Simulation summary

r²SCAN run on SrRu2IrGa4 [R-3m], neutral Sr vacancy, 32-atom cell finished: mean radial displacement of the defect's first coordination shell (positive outward) = -0.115 Å, largest displacement magnitude among host-lattice atoms = 0.123 Å
HSE run on RbLaSe2 (11-20) surface [R-3m], 4.4 Å thick layer finished: mean NN distance = 2.984 Å, film thickness (nucleus to nucleus) = 2.483 Å, shortest interatomic distance = 2.831 Å
HSE run on KCaBrI2 (010) surface [P21/m], 9.2 Å thick layer finished: conduction band minimum below the vacuum level = 2.06 eV
HSE run on LaAu3As2 [P-1] (remark: doubtful: it includes the strain energy of another functional's geometry) finished: formation energy per atom = -0.55 eV per atom